Computed values

compound	symmetry	case	theory	result
LiNbO3 (lithium niobate)	C2/c	(001) slab, 14.7 Å film	PBEsol	surface energy σ 2.27 J m-2
TaMoIr2Si2	Pmc21	-	PBEsol	net magnetization 0.08 μB/atom